GFN1-xTB (tight binding) predicts that ordered Ge0.75Sn0.25 (R3m, #160) (under uniaxial strain of -3% in the [11-20] direction) has an E(ε) − E(0) of 5.608 meV per atom and a uniaxial tensile stress (negative in compression) of -2.218 GPa. DFT (PBEsol) gives Hf2W (Cmmm) (+2.4% uniaxial strain along [010], other dimensions held) (remark: doubtful) an E(ε) − E(0) of 7.547 meV per atom. r²SCAN+D4 gives Al3NPAs (P3m1, #156) (+2.4% [0001] uniaxial strain, lateral dimensions fixed) an E(ε) − E(0) of 7.271 meV per atom and a uniaxial tensile stress (negative in compression) of 5.548 GPa. PET-OMat-S (machine-learned potential) predicts that MnNaO2 (P-1, #2) (under uniaxial strain of +0.5% in the [001] direction) has an E(ε) − E(0) of 0.132 meV per atom and a uniaxial tensile stress (negative in compression) of 0.762 GPa. PET-OMAD-S (machine-learned potential) gives body-centered cubic Nb ((001) biaxial strain, ε = +1.5%) an E(ε) − E(0) of 3.955 meV per atom and a direction-averaged in-plane stress σ_ip (positive for tension) of 2.434 GPa. PET-OMat-S (machine-learned potential) gives VNbO4 (Cmmm) (-0.5% biaxial strain in the (100) plane) an E(ε) − E(0) of 0.805 meV per atom and a direction-averaged in-plane stress σ_ip (positive for tension) of -2.331 GPa. MACE-MPA-0 (machine-learned potential) predicts that Co7Fe (Fmmm, #69) (-3% biaxial strain parallel to (010), zero out-of-plane strain) has an E(ε) − E(0) of 28.36 meV per atom and a direction-averaged in-plane stress σ_ip (positive for tension) of -15.37 GPa. PET-OMat-S (machine-learned potential) gives ordered Ba0.5Sr0.5TiO3 (P4/mmm, #123) ((110) biaxial strain, ε = +1.2%) an E(ε) − E(0) of 3.458 meV per atom and a direction-averaged in-plane stress σ_ip (positive for tension) of 3.545 GPa. SevenNet-l3i5 (machine-learned potential) gives cubic antiperovskite SnCa3O ([001]–[110] shear strain: +2.4%) an E(ε) − E(0) of 1.456 meV per atom and a shear component of the stress tensor of 0.854 GPa. PET-MAD-S 1.6+D3(BJ) (machine-learned potential) predicts that a two-dimensional (2D) nanosheet of ordered TiSe1.5S0.5 (under an in-plane biaxial strain of +1.5%) has an E(ε) − E(0) of 4.626 meV per atom and an average in-plane stress (tensile positive) of 1.411 N/m. SevenNet-l3i5 (machine-learned potential) predicts that NiPdSi (P3m1, #156) (under uniaxial strain of +1.5% in the [1-100] direction) has an E(ε) − E(0) of 0.462 meV per atom and a uniaxial tensile stress (negative in compression) of 0.661 GPa. PET-OMat-S (machine-learned potential) predicts that ordered Ga0.75Al0.25As0.75Sb0.25 (Cm, #8) (under uniaxial strain of +1.6% in the [001] direction) has an E(ε) − E(0) of 1.791 meV per atom and a uniaxial tensile stress (negative in compression) of 1.447 GPa. LAK predicts that InAlPSb (Pmm2) (+4.5% shear strain between [010] and [100]) has an E(ε) − E(0) of 3.992 meV per atom and a shear component of the stress tensor of 1.036 GPa. SevenNet-0 (machine-learned potential) gives Ag2BaSe2 (I4/mmm, #139) ((001) biaxial strain, ε = +1%) an E(ε) − E(0) of 1.051 meV per atom and a direction-averaged in-plane stress σ_ip (positive for tension) of 0.653 GPa. DFT (PBEsol) gives ordered In0.5Ga0.5P (P3m1, #156) (under uniaxial strain of +3% in the [11-20] direction) an E(ε) − E(0) of 6.261 meV per atom and a uniaxial tensile stress (negative in compression) of 2.915 GPa. PET-OMAD-S (machine-learned potential) predicts that BiGaO3 (R3c) (-1.5% biaxial strain in the (0001) plane) has an E(ε) − E(0) of 5.947 meV per atom and a direction-averaged in-plane stress σ_ip (positive for tension) of -5.359 GPa. PBE+D3(BJ) predicts that PtHfSe4 (P2/m, #10) ((100) biaxial strain, ε = +1.6%) has an E(ε) − E(0) of 3.850 meV per atom and a direction-averaged in-plane stress σ_ip (positive for tension) of 1.775 GPa. GFN1-xTB (tight binding) predicts that zinc-blende Si0.5Ge0.5 (under uniaxial strain of -1% in the [111] direction) has an E(ε) − E(0) of 0.855 meV per atom and a uniaxial tensile stress (negative in compression) of -1.230 GPa. SevenNet-0 (machine-learned potential) gives CoFe4 (Fmmm, #69) ((001) biaxial strain, ε = +2%) (remark: doubtful: it relaxed to a cell whose proportions differ from the given one's by over 8%) an E(ε) − E(0) of 5.334 meV per atom and a direction-averaged in-plane stress σ_ip (positive for tension) of 2.701 GPa. DFT (PBEsol) gives Te2V2O9 (Fdd2, #43) ((001) biaxial strain, ε = +3%) an E(ε) − E(0) of 3.768 meV per atom and a direction-averaged in-plane stress σ_ip (positive for tension) of 1.812 GPa. PET-OMat-S (machine-learned potential) predicts that zinc-blende SiC ((001) biaxial strain, ε = +3%) has an E(ε) − E(0) of 23.30 meV per atom and a direction-averaged in-plane stress σ_ip (positive for tension) of 11.41 GPa. PET-OMat-S (machine-learned potential) gives Sr2ZrVO6 (P4/mmm) (+4.5% biaxial strain in the (001) plane) an E(ε) − E(0) of 45.60 meV per atom and a direction-averaged in-plane stress σ_ip (positive for tension) of 11.04 GPa. PET-OMat-S (machine-learned potential) predicts that Fe2Co2Pd3Ni (P2/m) (+1.6% biaxial strain in the (001) plane) has an E(ε) − E(0) of 6.785 meV per atom and a direction-averaged in-plane stress σ_ip (positive for tension) of 5.079 GPa. DFT (PBEsol) gives SrLa2P2Cl2 (Cc) (-1% biaxial strain in the (001) plane) an E(ε) − E(0) of 1.019 meV per atom and a direction-averaged in-plane stress σ_ip (positive for tension) of -0.572 GPa.